When ZrTaC₂ (No. 166) (uniaxial [0001] strain of +2.4%, laterally clamped) is calculated with PET-OMat-S (machine-learned potential), the energy relative to the unstrained structure is 10.06 meV atom⁻¹ and the axial stress under uniaxial loading (tensile positive) is 10.85 GPa.
We ran PET-OMAD-S (machine-learned potential) on Zr₄Co₇Ge₆ (No. 229) (uniaxial [110] strain of +1%, laterally clamped) and found that its energy relative to the unstrained structure is 1.355 meV atom⁻¹ and its axial stress under uniaxial loading (tensile positive) is 3.091 GPa.
When FePtNi₆ (No. 25) (-1% biaxial strain parallel to (010)) is calculated with MACE-MPA-0 (machine-learned potential), the energy relative to the unstrained structure is 2.436 meV atom⁻¹ and the average in-plane stress (σxx + σyy)/2 (tensile > 0) is -3.315 GPa.
We ran DFT (r2SCAN) on Al3PAsSb (P3m1) (-4.5% biaxial strain in the (0001) plane) and found that its energy relative to the unstrained structure is 52.14 meV atom⁻¹ and its average in-plane stress (σxx + σyy)/2 (tensile > 0) is -7.918 GPa.
We ran MACE-MPA-0 (machine-learned potential) on Pd₃As₂Se₂ (No. 12) (strained +3.6% in shear between [010] and [001]) and found that its energy relative to the unstrained structure is 0.830 meV atom⁻¹ and its shear component of the stress tensor is 0.376 GPa.
When CsCl-type cesium iodide (-3.6% biaxial strain parallel to (110)) is calculated with PET-OMAD-S (machine-learned potential), the energy relative to the unstrained structure is 10.65 meV atom⁻¹ and the average in-plane stress (σxx + σyy)/2 (tensile > 0) is -1.141 GPa.
We ran MACE-MPA-0 (machine-learned potential) on lead nickel tungstate (No. 225) ([001] axis strained uniaxially by -1%) and found that its energy relative to the unstrained structure is 0.669 meV atom⁻¹ and its axial stress under uniaxial loading (tensile positive) is -1.656 GPa.
We ran DFT (PBE) on chalcopyrite CuInS2 (I-42d) (+2% biaxial strain in the (001) plane) and found that its energy relative to the unstrained structure is 3.318 meV atom⁻¹ and its average in-plane stress (σxx + σyy)/2 (tensile > 0) is 1.301 GPa.
We ran rigid-ion Morse (force field) on zinc orthostannate (No. 55) (-0.5% biaxial strain parallel to (001)) and found that its energy relative to the unstrained structure is 0.528 meV atom⁻¹ and its average in-plane stress (σxx + σyy)/2 (tensile > 0) is -1.498 GPa.
We ran MACE-MPA-0 (machine-learned potential) on zinc blende Si₀.₅Ge₀.₅ (strained +5.4% in shear between [110] and [001]) and found that its energy relative to the unstrained structure is 10.69 meV atom⁻¹ and its shear component of the stress tensor is 2.908 GPa.
When Al2Ga4P3As3 (P1) (-2% uniaxial strain along [010]) is calculated with GFN1-xTB (tight binding), the energy relative to the unstrained structure is 2.331 meV atom⁻¹ and the axial stress under uniaxial loading (tensile positive) is -1.723 GPa.
When ordered Si₀.₁₂₅Ge₀.₈₇₅ (No. 215) (-1% biaxial strain parallel to (110)) is calculated with MACE-MPA-0 (machine-learned potential), the energy relative to the unstrained structure is 2.270 meV atom⁻¹ and the average in-plane stress (σxx + σyy)/2 (tensile > 0) is -1.616 GPa.